First-principles data

amorphous Al₂O₃ surface bearing 7.2 OH groups per nm², tetrakis(dimethylamido)hafnium adsorbed on a full inhibitor layer of acetylacetone (enol) (bound by Hacac + OH* → C5H7O2* + H2O; 3.6 per nm²), 1.11 nm² supercell
functional: HSE06-D3(BJ)//r²SCAN+rVV10
remark: not checked against measurements; includes a rearrangement of the surface; one patch of a glass that a learned potential made; the slab has a lower form
energy of molecular adsorption, with negative values meaning bound: -0.74 eV

clean TiN(100) surface, tricarbonyl(2,3-dimethylbutadiene)ruthenium adsorbed on a full inhibitor layer of aniline (bound by aniline → C6H6N* + ½ H2; 4.5 per nm²), less one molecule per cell,, 1.78 nm² supercell
functional: r²SCAN+rVV10
remark: not checked against measurements
energy of molecular adsorption, with negative values meaning bound: -0.55 eV

amorphous Si3N4 with 4.3 NH2 and 4.3 NH per nm², dichlorobis(cyclopentadienyl)hafnium adsorbed on a full inhibitor layer of acetylacetone (enol) (bound by Hacac + NH2* → C5H7O2* + NH3; 3.4 per nm²), less one molecule per cell,, 1.16 nm² cell
functional: HSE06-D3(BJ)//r²SCAN+rVV10
remark: not checked against measurements; one patch of a glass that a learned potential made; the slab has a lower form
energy of molecular adsorption, with negative values meaning bound: -1.00 eV

hydroxylated m-ZrO₂(-111) slab carrying 4.5 bridging OH per nm², H2 adsorbed on a full inhibitor layer of acetylacetone (enol) (bound by Hacac + OH* → C5H7O2* + H2O; 3.0 per nm²), 1.33 nm² supercell
functional: rev-vdW-DF2//r²SCAN+rVV10
remark: r2SCAN+rVV10 missed its lab check on layers' densities and losses
energy of molecular adsorption, with negative values meaning bound: -0.06 eV